Simulation summary

RhCo(112̄0) surface [R3̄m, No. 166], 7.9 Å film by PBEsol => net magnetic moment 1.21 μB/atom
ordered TiSe₁.₅Te₀.₅ [P3m1, No. 156], iodine-for-selenium substitution (site 3 of 3), 1 in 12 by PET-OMat-S (machine-learned potential) (remark: doubtful: it includes the strain energy of another functional's geometry) => substitution energy 0.09 eV
zinc-blende Si₀.₅Ge₀.₅(110) surface, 3.9 Å film, hydrogen-capped by r²SCAN+rVV10 => electron affinity 2.73 eV
ordered Sn₀.₁₂₅Si₀.₈₇₅C [Cm, No. 8], neutral missing carbon atom (site 1 of 8), 32-atom cell by HSE06@PBE (remark: doubtful: the cell, or its vacuum, may be too small for this result) => calculated widest gap near the Fermi level 2.006 eV, calculated gap between filled and empty levels 2.006 eV
NbW₂GeSi₅ [Cm, No. 8], neutral missing silicon atom (site 5 of 5), 27-atom cell by r2SCAN => mean outward shift of the defect site's first shell of neighbours -0.016 Å, largest shift of a host atom 0.117 Å
ordered W₀.₅Mo₀.₅Se₂ [P1̄, No. 2], bismuth-for-molybdenum substitution, 1 in 4 by HSE06 (remark: doubtful: the step to a band edge, which was taken from another method's bands, may not hold here) => calculated gap between filled and empty levels 0.000 eV
YScGaN₃ [P3m1, No. 156], tin-for-gallium substitution, 1 in 4 by MACE-MPA-0 (machine-learned potential) => substitution energy 1.08 eV
beta-Sn(001) surface, 12.1 Å film by PBE => density of states within about 0.2 eV of the Fermi level 0.540 states/eV per atom
α-NaS [P-62m], Br substituting for S (site 2 of 2), 8.33% Br by PBE => lattice constant a 7.680 Å, lattice constant c 5.420 Å, mean distance from the doped site to its nearest neighbour 2.895 Å, change in volume per atom 0.922 %
NbSTe [R3m, No. 160], 2D sheet, 3 layers by PBE+D3(BJ) => density of states within about 0.2 eV of the Fermi level 0.852 states/eV per atom
ordered AlP₀.₆Sb₀.₄ [I4̄m2, No. 119], neutral missing antimony atom, 30-atom cell, from the pure elements by MACE-MPA-0 (machine-learned potential) => formation energy 2.38 eV
Sc₂Ge₂S₅ [P3̄m1, No. 164], 2D sheet, 2 layers by rev-vdW-DF2 => mean electron effective mass 0.26 m_e
MgGaN(100) surface [P4/nmm, No. 129], 4.8 Å film by PBEsol => mean distance to the nearest neighbour 1.916 Å, distance between the film's outermost nuclei 3.795 Å, shortest distance between two atoms 1.807 Å
CoFe(112̄0) surface [P6̄m2, No. 187], 6.2 Å film by PBEsol (remark: doubtful: it includes the strain energy of another functional's geometry) => surface energy 4.47 J/m2
WMoSi4 [C2/m] by PET-MAD-S 1.6 (machine-learned potential) => bulk modulus 196 GPa
bcc Ni by PBEsol (remark: doubtful) => density of states within about 0.4 eV of the Fermi level 1.695 states/eV per atom, spin polarisation near the Fermi level -55.14 %